At the GGA-PBEsol level, a neutral Al-on-Ti antisite defect (AlTi) in Al<sub>3</sub>Co<sub>4</sub>Ti in No. 139 (periodic cell with 32 atoms) shows a density of states within about 0.4 eV of the Fermi level of 0.595 states/eV per atom, a spin polarisation near the Fermi level of 15.52 %, a net spin moment of the cell of 2.916 μB and a largest spin moment on one atom of 0.222 μB.